First-principles data

[HSE06] a Si dangling bond (backed by two Si and one O) with added S near the interface of SiO2 on Si0.75Ge0.25(001) strained to Si, 0.8 Å into the Si0.75Ge0.25 from interface 2 (remark: one site in one model; shallow levels aren't counted; a lower structure may be missing; the passivant also bonds to other atoms): stable charge with the Fermi level at the VBM of Si0.75Ge0.25 = 1 e, stable charge with the Fermi level at the CBM of Si0.75Ge0.25 = -1 e